First-principles data

- quartz (silica) (space group P3₂21), C interstitial defect, energetically preferred configuration in each charge state: r²SCAN (remark: not checked against measurements) Ω_rel for q = -2 with EF at the valence-band maximum 9.7 Å³, relaxation volume in charge state -2 with the Fermi level at the conduction band minimum -20.2 Å³, linear strain dependence of the formation energy under in-plane biaxial tension on (001), defect charge -2, Fermi level pinned at the valence band edge -82 meV/%, strain derivative of the defect formation energy for uniaxial stress along [100] (tensile strain positive), charge state -2, EF at the VBM, minimum over defect orientations -69 meV/%, formation energy change per unit tensile strain under [100] uniaxial stress, highest value over orientations, q = -2, EF at the valence band maximum -11 meV/%
- AlCl₃* dissociation to AlCl₂* + Cl* at the (110) surface of tungsten: optB88-vdW//rev-vdW-DF2 (remark: the same calculation in rev-vdW-DF2 missed its lab check; it probably has a faster way to split) reaction barrier measured from the adsorbed reactant 0.08 eV, transition-state level on the energy profile, with the gas-phase reactant as zero -2.35 eV
- OH-terminated a-WO₃ (4.1 OH/nm²) as a model for tungsten native oxide, reaction aniline → NHPh* + H* (by N-H scission), surface cell area 1.46 nm²: optB88-vdW//r2SCAN+rVV10 (remark: not checked against measurements; one patch of a glass that a learned potential made) ΔE_rxn (separated reactants → adsorbed products) -0.58 eV
- RuO₄ on the monoclinic HfO₂(-111) facet, hydroxylated with 2.3 terminal and 2.3 bridging OH per nm² and carrying 2.3 H₂O per nm², adsorbed without dissociation, 0.76/nm²: RPA@PBEsol//r2SCAN+rVV10 (remark: not checked against measurements; a bond of the surface opens) electronic adsorption energy ΔE_ads, exothermic negative -0.64 eV
- gas-phase reaction SiCl3(SH) → SiCl3 + SH: a collision-limit estimate on ωB97M-V//PBE0-D3(BJ) (remark: not checked against measurements) upper-bound log10 k(p→∞) at 200 °C, with k in s⁻¹ -24.0, upper-bound log10 k(p→∞) at 300 °C, with k in s⁻¹ -16.8, upper-bound log10 k(p→∞) at 400 °C, with k in s⁻¹ -11.7
- anatase TiO2 with 1 Si for Ti in 8 formula units, (101) film at 0% biaxial strain, space group P-42m, the ideal anatase cell's axes: LDA (remark: the same calculation in r2SCAN+rVV10 missed its lab check; r2SCAN+rVV10 missed a lab check of how strain shifts anatase's soft mode) soft phonon frequency for polarization along a 264 1/cm, b-axis soft-mode frequency 264 1/cm, polar soft-mode frequency ωSM along c 236 1/cm, Δε_soft/ε_ion along a 0.27, soft-mode fraction of the ionic dielectric constant along b 0.27, relative contribution of the soft mode to the lattice dielectric constant along c 0.10
- amorphous InGaZnO4 of low density (5.53 g/cm³), O atom (neighbours Ga at 1.83 Å (which has 4 O), Ga at 1.85 Å (4 O), Zn at 2.06 Å (4 O)), defect-free, quenched sample 8: r2SCAN ΔSCF (remark: not checked against measurements; a learned potential made the glass) O 1s core-level binding energy shift relative to the O average in the defect-free film 0.20 eV
- gas-phase reaction Ge(iPr)Cl3 → GeCl3 + iPr: PBE0-D3(BJ) Ge-C bond length to the leaving ligand in the reactant 1.946 angstrom, total bond order to the leaving ligand (Wiberg-Mayer analysis) 0.84, inverse compliance constant of the breaking bond 241 N/m, net Bader charge on the leaving group in the reactant -0.18 e, unrelaxed electronic dissociation energy 335 kJ/mol